Simulation summary

DFT (PBEsol) gives SnRuAs2 (R3m) (at 0.5 GPa) a volume of 23.5 Å³ per atom.
DFT (PBE) predicts that CaCo4O8 (R-3m) (+1% uniaxial strain along [0001]) (remark: doubtful: the average over energy may be far from the value at the Fermi level itself, and can even change the other way) has a spin polarization around the Fermi energy of -62.20 %.